According to DD-PBE0 on HSE06 geometries, the B_Si–Cr_i pair in diamond cubic Si (space group Fd-3m) (charge +1, spin 2, about Cs symmetry, nucleus: Si with 4 Si at 2.36 to 2.42 Å and 1 Cr at 2.82 Å, 2.82 Å from the atom with the most spin, mean of 2 alike) has a site spin magnetisation (Voronoi-cell integration) of 0.049 electrons.